crystal, space group, system, theory, bulk elastic modulus [GPa]
AuGaY, "C2/m, #12", -, SevenNet-0 (machine-learned potential), 83
Ca3OZn, "Pm-3m, #221", -, DFT (r2SCAN), 51
MgN5Sn4, "Immm, #71", -, DFT (r2SCAN), 142
Al4AsGa2P5, "P3m1, #156", -, DFT (r2SCAN), 87
MgRhRuZr, "P-42m, #111", -, PET-MAD-S 1.6 (machine-learned potential), 143
Co3Hf, "Pm-3m, #221", -, DFT (PBEsol), 203
BaBi2O4, "R-3m, #166", -, r2SCAN+D3(BJ), 58
Cu4Sn, "R-3m, #166", -, DFT (r2SCAN), 107
F6Fr2Pd, "Fm-3m, #225", -, DFT (r2SCAN), 18
AsBrCa3Cl2, "P4/mmm, #123", fixed Ca3PBrCl2 cell, PET-MAD-S 1.6+D3(BJ) (machine-learned potential), 45
Cr2N4Ti3, "C2/m, #12", P = 4 GPa, DFT (r2SCAN), 289
Ta8N, P42/mnm, -, DFT (PBEsol), 230